First-principles data

Crystal, Symmetry, System, Functional, Calculated lowest direct band-gap energy E_dir [eV]
LiZrRhPb, F-43m, on the lattice of LiZrRhSn, HSE06, 2.432
In3GaSe2S2, Cm, at 1.5 GPa, r2SCAN+rVV10, 1.707